r2SCAN gives Be hopping between interstitial positions in titanium disilicide in No. 70 (axes a < b < c) a magnetic moment of Be at the transition state of 0 μB, a V_rel (saddle point) of 13.3 Å^3, a minimum Be-Si distance at the transition state of 2.07 Å and a minimum Be-Ti distance at the transition state of 2.38 Å.